Simulation summary

Formula, Symmetry, System, Method, Remark, Result, observed
GaAgLiBO4, I-4, -, SevenNet-l3i5 (machine-learned potential), -, bulk modulus 115 GPa, -
InAl4As4Sb, I-4m2, -, PET-OMat-S (machine-learned potential), -, formation energy -0.34 eV/atom, -
CoMnV6, Cmmm, under 2.5 GPa pressure, PBEsol, -, volume 11.9 Å³/atom, -
Ag2HgGeSe4, Pmn21, -, HSE12s, -, calculated smallest direct gap 0.706 eV, -
Ca2Co3P, R-3m, -, PET-OMat-S (machine-learned potential), -, shear modulus (Hill average) 27.07 GPa; Young's modulus (Hill average) 74.16 GPa; elastic constant C11 153.8 GPa; elastic constant C12 97.31 GPa; elastic constant C13 61.60 GPa; elastic constant C33 122.7 GPa, -
AlPd7, I4/mmm, +0.8% biaxial strain parallel to (001), r2SCAN, doubtful, energy relative to the unstrained cell 0.958 meV/atom, -
B1 LiCl, -, -, GW (G0W0 from PBE), -, calculated band gap 9.08 eV, "band gap 9.4 eV (rock salt, mostly low-temperature values)"
GaBNSb, Cmm2, -, rVV10, -, formation energy 0.26 eV/atom, -
TaZrN2, Pmma, -, PBEsol, -, density of states within about 0.2 eV of the Fermi level 0.401 states/eV per atom; shear modulus (Hill average) 169.9 GPa; Young's modulus (Hill average) 430.8 GPa; Poisson's ratio (Hill average) 0.268; longitudinal speed of sound in a polycrystal 6.891 km/s; transverse speed of sound in a polycrystal 3.880 km/s, -
Ni2CoTa3Si3, P3m1, -, TPSS, -, calculated band gap 0.00 eV, -
Al5Ag6Ti, Cmmm, -, optPBE-vdW, -, density of states within about 0.4 eV of the Fermi level 0.459 states/eV per atom, -
Bi2In4Ba, C2/m, -, PBEsol, -, formation energy -0.25 eV/atom, -
Cd4CuIrBa2, Amm2, -, SevenNet-l3i5 (machine-learned potential), -, formation energy -0.22 eV/atom, -
SnSr2BaO, P4/mmm, -, r2SCAN, -, volume 29.2 Å³/atom, -
In3GaAl2Sb6, C222, -, SCAN0, -, calculated smallest direct gap 1.347 eV, -
Sb4SSe5, C2/m, -, PET-OMAD-S (machine-learned potential), -, volume 27.2 Å³/atom, -
Ni4CoSi10, C2/m, -, PBEsol, -, formation energy -0.50 eV/atom, -
PbIn4Au2, I4mm, -, PBEsol, -, volume 23.2 Å³/atom, -
AlGaPSb, P3m1, -, LDA, -, shear modulus (Hill average) 36.26 GPa; Young's modulus (Hill average) 91.98 GPa; elastic constant C11 114.3 GPa; elastic constant C12 44.63 GPa; elastic constant C13 31.76 GPa; elastic constant C33 153.0 GPa, -
Mo5Ta3, Imm2, +2% biaxial (100) strain at constant perpendicular cell length, OFR2, -, density of states within about 0.2 eV of the Fermi level 0.535 states/eV per atom, -
Al7CdSr2, P-4m2, -, MACE-MPA-0 (machine-learned potential), without LO-TO splitting, highest zone-center phonon 325 cm-1, -
Sc3Y2Ga2N7, R3m, "+2.4% biaxial strain in the (0001) plane, other dimensions held", r2SCAN, -, mean distance to the nearest neighbour 2.290 Å; shortest distance from Y to its first shell of neighbours 2.380 Å; longest distance from Y to its first shell of neighbours 2.409 Å, -
fluorite-type PtAl2, Fm-3m, -1% uniaxial strain along [111], r2SCAN, -, lattice constant a 5.895 Å; density 8.078 g/cm³; mean distance to the nearest neighbour 2.543 Å; shortest distance from Pt to its first shell of neighbours 2.543 Å; longest distance from Pt to its first shell of neighbours 2.556 Å; mean transverse strain 0.333 %, "unstrained PtAl2 (Fm-3m): density 7.963 g/cm³ (X-ray); unstrained PtAl2 (fluorite, Fm-3m): a = 5.91 Å (298 K)"
Cu3NbO4, I-42m, -, AM05, -, calculated band gap 0.00 eV, -